PBEsol predicts that ZrSi₂ (space group Fddd) (-3% biaxial strain parallel to (001)) has an average DOS within approximately ±0.2 eV of the Fermi level of 0.342 states/eV per atom, a strain-induced change in total energy of 32.64 meV atom⁻¹ and a direction-averaged in-plane stress σ_ip (positive for tension) of -11.68 GPa.
PBEsol gives NiAl (space group R-3m) (+4.5% biaxial strain in the (0001) plane, other dimensions held) a calculated electronic band gap of 0.00 eV. Experiment gives unstrained NiAl (CsCl structure, Pm-3m) a band gap of 0 eV (metallic, no gap).
RPBE gives Ti₂Ru₄IrAl₃ (space group P4mm) (-0.8% biaxial strain parallel to (001)) an average DOS within approximately ±0.2 eV of the Fermi level of 0.463 states/eV per atom.
LDA gives RbKH₄N₂ (space group Pm) (+0.75% axial strain in the [100] direction) (remark: doubtful) a hole effective mass (harmonic mean over directions) of 1.438 m₀.
LDA predicts that Na₃LiO₂ (space group Pn3̄m) has a CBM effective mass of 0.37 m₀.
HSE06@PBE gives BAlP2 (space group P-4m2) (+1.5% shear strain between [110] and [001]) a calculated electronic band gap of 1.32 eV.
PBEsol gives CoAl (space group R-3m) (remark: doubtful: it includes the strain energy of another functional's geometry) an energy per atom referenced to the P2/m structure of 183.8 meV atom⁻¹.
LDA predicts that cubic antiperovskite Ca₃SiO (remark: without LO-TO splitting) has a highest optical phonon frequency at Γ of 384 cm⁻¹.
Stillinger-Weber (force field) gives Hg₃STe₂ (space group P3m1) a lowest optical-branch frequency at the BZ center (negative for an imaginary mode) of 32.86 cm⁻¹.
PBEsol gives PtPdGe₂ (space group Pmc2₁) (+1% axial strain in the [001] direction) a longest Pt–X distance (X = first-shell neighbor) of 2.991 Å and a mean strain normal to the load axis of -0.388 %.
PBEsol predicts that Fe3MnPtNi (space group P4mm) (-1.5% biaxial strain in the (001) plane) (remark: doubtful) has a strain perpendicular to the (001) plane of 1.390 %.
PBE gives Sr₃HfTi₂O₉ (space group P4/mmm) a hole effective mass (harmonic mean over directions) of 1.242 m₀.
SevenNet-l3i5 (machine-learned potential) gives La₂YAl₃O₉ (space group P3̄m1) a Voigt–Reuss–Hill shear modulus of 96.91 GPa, an E_VRH of 249.9 GPa, an elastic constant C11 of 368.2 GPa, an elastic constant C12 of 122.4 GPa, an elastic constant C13 of 103.8 GPa and an elastic constant C33 of 382.9 GPa.
PBE+D3(BJ) predicts that Bi₂Te₃ (space group R3̄m) (+1% biaxial strain parallel to (0001)) has a strain-induced change in total energy of 1.282 meV atom⁻¹ and a direction-averaged in-plane stress σ_ip (positive for tension) of 0.611 GPa.
PBEsol gives selenospinel CuRh₂Se₄ (external pressure of 10 GPa) an average DOS within approximately ±0.4 eV of the Fermi level of 0.408 states/eV per atom.
LDA predicts that KMgLaWO₆ (space group F4̄3m) (remark: doubtful: it includes the strain energy of another functional's geometry) has a formation enthalpy of -2.95 eV/atom.